According to MEAM (force field), tetragonal Pt1 V7 (space group No. 139) has a cell volume per atom of 14 Å³ per atom. At the HISS level, a neutral zinc antisite on the aluminum site (Zn_Al) in rhombohedral Al3 Cr1 O8 Zn2 (space group No. 166) (28 atoms per supercell) shows a calculated largest spacing between adjacent energy levels near the Fermi level of 4.537 eV, a calculated electronic gap between occupied and empty levels of 0.000 eV, a total magnetic moment per cell of 5 μ_B and a maximum site-projected spin moment of 2.414 μ_B.